First-principles data

## Gd2Mn3Sb4S12 [P-1]
DFT-r2SCAN results
bulk elastic modulus: 44 GPa

## Ba3Zn2Sb2As2 [#12]
r²SCAN+rVV10 results
bulk elastic modulus: 40 GPa